- orthorhombic HfSi (No. 62), Si-rich by 0.2 at.%: r2SCAN + dilute-defect thermodynamics (remark: this method missed its lab check on diffusion in compounds) E_a,eff(V_Hf, ∥b, 300 °C), formation + migration 3.95 eV, E_a,eff(V_Si, ∥b, 300 °C), formation + migration 4.95 eV, effective activation energy for diffusion along b via the Hf antisite-vacancy pair at 300 °C (formation + migration) 13.26 eV, Q_eff for b-axis diffusion via divacancies at 300 °C, E_f + E_m 5.68 eV, E_a^eff (Si_i, b axis, 300 °C), formation + migration 4.79 eV
- Cl-covered Si(100) at 13.5 Cl atoms/nm², starting from the clean p(2×2) buckled-dimer surface, reaction Cl(g) → Cl(surface), lateral cell area of 1.18 nm²: RPBE//r2SCAN+rVV10 (remark: r2SCAN+rVV10 missed its lab check on metals; a rebuilt layer, which a real surface needn't reach) ΔE_r averaged over coverage from 0 to this value -3.04 eV
- In-Ga-Zn oxide (amorphous, 1:1:4 metal atomic ratio), Zn atom (bonded to 5 O; 3.97 Å from the defect) at interstitial H (charge +1; as a hydroxyl; nearest metals Ga at 2.5 Å, Zn at 2.5 Å, Zn at 2.6 Å, Zn at 2.7 Å and In at 2.8 Å): HSE06 on r2SCAN geometries (remark: such values missed their lab check; a learned potential made the glass) ⁶⁷Zn quadrupolar coupling constant C_Q -7.7 MHz
- gas-phase dissociative ionization e⁻ + SiH2(NHtBu)2 → SiH(NHtBu)2 + H⁺ + 2 e⁻: ωB97M-V//ωB97X-D3(BJ) (remark: not checked against measurements) thermodynamic threshold (T = 0 K) 17.48 eV
- vapor-phase CF3OCF=CF2 splitting into neutral CF2OCFCF2 and F fragments, parent molecule: perfluoro(methyl vinyl ether): PBE0-D3(BJ)//ωB97X-D3(BJ) (remark: not checked against measurements) bond dissociation energy at 0 K 5.29 eV
- Heusler Rh2CuSn (No. 225), cell and coordinates from the r²SCAN meta-GGA: r2SCAN ⟨v_F⟩ 7.14 ×10⁵ m/s
- clean Ru(0001) vs. SiOCH modelled as methylated a-SiO2 with 2.8 Si-CH3/nm² and 1.4 OH/nm², initial uptake of tricarbonyl(1,3-cyclohexadiene)ruthenium after the inhibitor acetylacetone (enol) (100 Pa; a full layer wherever it stays), gas-phase precursor at a pressure of 10 Pa: transition-state theory on rev-vdW-DF2//r2SCAN+rVV10 (no better than guessing on published processes) (remark: this method missed its lab check on sticking probabilities; first steps on ideal surfaces, not a film's selectivity; one patch of a glass that a learned potential made; the limits are for a further step that takes 1 s or no time; the slab may have a lower form; this approach missed its lab check on selectivity; uptake on Ru(0001) is rough) lower estimate of log10 of the relative uptake rate, Ru(0001) vs. SiOCH, at T = 150 °C -1.3, lower estimate of log10 of the relative uptake rate, Ru(0001) vs. SiOCH, at T = 250 °C -1.0, lower estimate of log10 of the relative uptake rate, Ru(0001) vs. SiOCH, at T = 350 °C -0.7, upper limit of the common logarithm of the uptake rate on Ru(0001) divided by that on SiOCH, 150 °C 1.1, upper limit of the common logarithm of the uptake rate on Ru(0001) divided by that on SiOCH, 250 °C 0.8, upper limit of the common logarithm of the uptake rate on Ru(0001) divided by that on SiOCH, 350 °C 0.6
- tetragonal Sc2Ni2Sn (No. 127), cell and coordinates from the r²SCAN meta-GGA: r2SCAN + Boltzmann transport with a constant relaxation time (remark: this method missed its lab check on Hall coefficients for a constant mean free path; the mean Hall coefficient's sign depends on the scattering that is assumed; so anisotropic that a polycrystal's value can lie far from the mean) initial slope dρ_H/dB of the ordinary Hall resistivity for B ∥ a at 295 K (negative if electron-like) 1.79 ×10⁻¹⁰ m³/C, ordinary Hall coefficient R_0 in the low-field limit (T = 295 K, H ∥ c, negative for electrons) -2.39 ×10⁻¹⁰ m³/C, direction-averaged ordinary low-field Hall coefficient R_H at 295 K (negative for electrons) 0.396 ×10⁻¹⁰ m³/C
- gas-phase reaction GaMe3 + H2O → GaMe2(OH) + CH4: r2SCAN-D4//PBE0-D3(BJ) (remark: not checked against measurements; the barrier from the reactants' complex may be much higher) one-step activation enthalpy at 298 K relative to the separated reactants 25.8 kJ/mol
- the reaction Rh(CH2CHCH2)3* → Rh(CH2CHCH2)2* + CH2CHCH2* on Rh(111) precovered with 5.1 O per nm², 1.57 nm² cell: optB88-vdW//rev-vdW-DF2 (remark: the same calculation in rev-vdW-DF2 missed its lab check on clean surfaces' barriers; the clean surface was searched harder than the layer; only an estimate, as no saddle converged; the clean surface's value is doubtful) ΔE_a,app (covered − clean), with gas-phase reference states -0.03 eV
- boron–niobium neutral-atom pair in isolation, classical trajectories on the repulsive branch of the lowest potential curve found, at the stated c.m. energy: scalar-relativistic PBE0 (remark: not checked against measurements) diffusion cross section at 100 eV 2.35 Å², diffusion cross section at 300 eV 1.34 Å², diffusion cross section at 1000 eV 0.605 Å², diffusion cross section at 3000 eV 0.256 Å²
- cubic Ge (No. 227), interstitial platinum at an extrinsic stacking fault (ESF) on the (111) plane, charge state 0: HSE06 on r2SCAN geometries (VASP) (remark: not checked against measurements) E_seg at the lowest-energy site in or beside the fault (negative means bound) -0.154 eV
- gaseous PbS, name: lead monosulfide: ωB97M-V//ωB97X-D3(BJ) ground-state spin multiplicity (2S + 1) 1
- gaseous SiH3(NMe2), name: (dimethylamino)silane: ωB97X-D3(BJ) widest angle at silicon between Si–H and Si–N bonds 115 degrees
- F atom transfer from adsorbed CH3F to the Al-terminated Al3Ti(110) surface, leaving CH3*: harmonic transition-state theory on RPBE//rev-vdW-DF2 log10 of the forward rate coefficient in s⁻¹ at 200 °C 7.2, log10 of the forward rate coefficient in s⁻¹ at 300 °C 8.2, log10 of the forward rate coefficient in s⁻¹ at 400 °C 8.9, 300 °C reverse rate constant per site at unit coverages, log10(k/s⁻¹) -7.4, log10 of the reaction probability per gas-surface collision at 300 °C -7.2
- V_O near the a-Al2O3/a-SiO2 interface, distance to interface 1 = 3.7 Å, in a-Al2O3, Al coordination number 3: HSE06 (remark: one site in one model) total spin magnetisation in charge state +1 1 μB, d_min(Al–Al) across the vacancy, q = +1 3.13 Å, maximum Hirshfeld spin moment on a single atom (Al), charge state +1 0.24 μB
- antipolar o-Hf0.5Zr0.5O2 (100) film (Pbca, freestanding, 6 cation layers thick), uncapped, strained -1.5% along both in-plane axes, Hf and Zr each occupying every other cation plane, face indexed on a 10.0 × 5.2 × 5.1 Å lattice: r2SCAN+rVV10 (remark: not checked against measurements) mean bond length of oxygen with 2 cation neighbours on the face of higher vacuum level E_vac 2.03 Å, average partial charge (Bader) of O with cation coordination number 2 at the higher-vacuum-level termination -1.27 e, mean bond length of oxygen with 3 cation neighbours on the face of higher vacuum level E_vac 2.08 Å, average partial charge (Bader) of O with cation coordination number 3 at the higher-vacuum-level termination -1.31 e, mean bond length of oxygen with 4 cation neighbours on the face of higher vacuum level E_vac 2.20 Å, average partial charge (Bader) of O with cation coordination number 4 at the higher-vacuum-level termination -1.35 e
- alpha-quartz GeO2 (No. 152), boron substituting for oxygen, chemical potentials referenced to the elemental phases: HSE06 (remark: not checked against measurements) defect formation energy E^f for a mid-gap Fermi level 3.27 eV, preferred defect charge q with the electron chemical potential at mid-gap 1 e, energy of formation for net charge +3 with the electron chemical potential at the VBM -5.34 eV, energy of formation for net charge +1 with the electron chemical potential at the VBM 0.35 eV, energy of formation for net charge -1 with the electron chemical potential at the VBM 9.25 eV
- B-doped Σ3 (111)[1-10] symmetric tilt grain boundary of fcc Cu, 1 solute atom per 0.66 nm²: r2SCAN (remark: only its sign was checked against measurements) Rice-Wang ΔW_sep per solute, no solute migration to a better surface site after cleavage (< 0 embrittling) -0.37 eV, areal change in separation energy caused by the solute, with no solute rearrangement to other sites on the fracture surface -0.09 J m-2
- underdense amorphous InGaZnO4 of density 5.24 g/cm³, O atom (bonded to 1 In and 2 Ga; 3.72 Å from the defect) at interstitial H (charge -1; as a hydroxyl; nearest metals Zn at 2.5 Å, In at 2.5 Å, In at 2.6 Å, Zn at 2.6 Å and In at 3.6 Å): HSE06 on r2SCAN geometries (remark: such values missed their lab check; a learned potential made the glass; metals trap two of the electrons, and in HSE06 such forms are almost never as stable as charge +1; includes a lasting rearrangement of the glass) ¹⁷O quadrupolar coupling constant C_Q -5.56 MHz
- β-Ga2O3 (C2/m), N on O's site, on the 4i site with 3 Ga neighbours at a mean 1.87 Å: DD-RSH-CAM (remark: this method missed its lab check) most positive stable charge state 1 e, minimum stable charge state -1 e
- monoclinic HfO2, nickel in an interstitial position, charge +3, spin 1/2, about C1 symmetry, nucleus: O with 1 Ni at 1.83 Å and 3 Hf at 2.19 to 2.28 Å, 1.83 Å from the atom with the most spin: r2SCAN on HSE06 geometries (remark: in a test radical the isotropic part was over 25% off the all-electron value) a_iso(¹⁷O) -2.37 MHz, A_dip(¹⁷O) (A∥ = A_iso + 2A_dip) 2.27 MHz
- gaseous GeH3(SiMe3): PBE0-D3(BJ) dipole moment 1.51 D, E_HOMO -7.45 eV, calculated HOMO-LUMO energy gap 7.11 eV, zero-point correction 351.8 kJ/mol, standard absolute molar entropy, 298 K 403 J/(mol K), strongest infrared absorption peak, harmonic wavenumber 2117 cm⁻¹
- trigonal Pd2In3 (No. 164): RPBE + Boltzmann transport (remark: the same calculation in r2SCAN missed its lab check) electrical resistivity due to phonon scattering at 373 K, current along a 14.4 μΩ cm, ρ_c(373 K), phonon-limited 22.8 μΩ cm, direction-averaged phonon-limited resistivity at 373 K 16.4 μΩ cm